DFT-PBE run on Ta3PdSe (P4/nmm, #129) finished: density = 12.66 g/cm³, energy above competing phases = 4 meV/atom, cohesive energy = 6.56 eV/atom, states at Fermi level = 0.58 per eV per atom
the Bethe-Salpeter equation (on r2SCAN's bands, from HSE06's gap) run on PbS2O7 (P-1, #2), gap: HSE06 finished: photon energy of the first bright exciton (counted from HSE06's gap) = 5.60 eV
DFT-PBE run on LiCa2Pt (Fm-3m, #225) finished: formation energy = -0.52 eV per atom
r2SCAN+U run on ZnMn3O4 (P63mc, #186) finished: volume = 12.9 Å³ per atom